First-principles data

Crystal & Space group & System & Functional & Remark & Transition level above valence band (+1/0) [eV] & Transition level below conduction band (+1/0) [eV] \\
\hline
ZnInGaO4 & R3m & Sb on Zn's site & r2SCAN with HSE06 band edges + a hydrogenic model with r2SCAN's band mass & the host's gap may be too narrow & 3.00 & 0.03 \\